Computed values

1. Cd₂At₃Br [Pmm2, no. 25]: r2SCAN+rVV10 formation energy from the elements -0.60 eV/atom
2. CoNiHgF₆ [P-31c, no. 163]: r2SCAN+U formation energy from the elements -2.07 eV/atom
3. BiLaBa₂O₆ [P2₁/c, no. 14]: r2SCAN formation energy from the elements -2.60 eV/atom
4. NaCsF₃ [C2/m, no. 12]: r2SCAN formation energy from the elements -2.34 eV/atom
5. FeIrCuZn [I-4m2]: r2SCAN formation energy from the elements -0.10 eV/atom
6. V₂OF₅ [P1, no. 1]: r2SCAN+U formation energy from the elements -3.04 eV/atom
7. InGe₂TaO₈ [I-4m2, no. 119]: r2SCAN formation energy from the elements -2.13 eV/atom
8. Sn₁₂Cu₄Sr [Im-3, no. 204]: r2SCAN formation energy from the elements -0.03 eV/atom
9. Y3NiZn2Al3 [P-62m]: r2SCAN formation energy from the elements -0.58 eV/atom
10. TiZrI₆ [C2/m, no. 12]: r2SCAN+U+rVV10 formation energy from the elements -1.06 eV/atom
11. Cu₄Ag₃F₁₂ [C2/m, no. 12]: r2SCAN+U formation energy from the elements -1.63 eV/atom
12. NiCaAs₂ [I4/mmm, no. 139]: r2SCAN formation energy from the elements -0.75 eV/atom
13. Mg2RhTe [Cmcm]: r2SCAN formation energy from the elements -0.64 eV/atom
14. Hf3Ni4As4 [Pm]: r2SCAN formation energy from the elements -0.79 eV/atom
15. Ga₃Co₈Mn₄Ge [R-3m, no. 166]: r2SCAN formation energy from the elements -0.24 eV/atom
16. Sc2RuGaC [P4/mmm]: r2SCAN formation energy from the elements -0.60 eV/atom
17. Ru₅TaTi₆ [Immm, no. 71]: r2SCAN formation energy from the elements -0.63 eV/atom
18. ErCr6Ge6 [Amm2]: r2SCAN formation energy from the elements -0.19 eV/atom
19. Ti₂ZnMgO₆ [R3, no. 146]: r2SCAN formation energy from the elements -2.95 eV/atom
20. Zr₂BiSe₆ [C2/m, no. 12]: r2SCAN+rVV10 formation energy from the elements -1.08 eV/atom
21. Pu₂PbTl₃Te₆ [C2/m, no. 12]: r2SCAN+rVV10 formation energy from the elements -0.82 eV/atom
22. HgPdK₂H₆ [Fm-3m, no. 225]: r2SCAN formation energy from the elements -0.23 eV/atom
23. PaLi₂Rb₂Te₄ [C2/m, no. 12]: r2SCAN+rVV10 formation energy from the elements -1.26 eV/atom
24. AgAuZn14 [Amm2]: r2SCAN formation energy from the elements -0.02 eV/atom